Calculated properties

Task: estimate the DFT-HSE06 result for calcium iridium oxide (Ca<sub>2</sub>IrO<sub>5</sub>) (Pnma).
Answer: calculated band gap E<sub>g</sub> 1.85 eV